Simulation summary

Crystal; Space group; Case; Functional; Result
Mo3Ir2Cu3; Amm2, No. 38; -; PET-MAD-S 1.6 (machine-learned potential); formation energy per atom 0.2 eV/atom
low-temperature orthorhombic lanthanum cuprate; -; -; LDA+SOC; density of electronic states g(E) within roughly 0.4 eV on either side of the Fermi level 0.157 states/eV per atom
Co2Ge2Si; P-3m1, No. 164; -; HISS; cell volume per atom 12 Å^3/atom
Zn2SnPbSb4; I-4, No. 82; at 6 GPa; r²SCAN; frequency of the lowest Γ-point optical mode (negative values denote imaginary frequencies) 26.25 cm^-1
Ca2ScNbO6; R-3; -; r²SCAN; conduction-band effective mass 0.95 m₀
AuCu2In; P4/mmm, No. 123; -; GGA-PBEsol; "density of electronic states g(E) within roughly 0.2 eV on either side of the Fermi level 0.277 states/eV per atom; average vF 11.38 10⁵ m/s; shear modulus (VRH average) 37.48 GPa; isotropic Young's modulus in the Voigt–Reuss–Hill (VRH) scheme 103.0 GPa; second-order elastic constant C11 184.3 GPa; second-order elastic constant C12 107.8 GPa"
Fe2CuAl3; P4/mmm; -1.5% uniaxial strain along [110]; PET-OMat-S (machine-learned potential); cell volume per atom 12 Å^3/atom
AgCu2Pt; I-4m2; -; LDA; density of electronic states g(E) within roughly 0.2 eV on either side of the Fermi level 0.340 states/eV per atom